Calculated properties

Compound & Symmetry & System & Functional & Surface formation energy [J m⁻²] \\
\hline
Rb2NaMnO4 & P21/m & (010) surface, 11.9 Å film & DFT (PBEsol) & 0.35 \\
alpha-PbO2-type SnO2 & Pbcn & (110) surface, 3.7 Å film & r2SCAN+D3(BJ)-ATM & 1.45 \\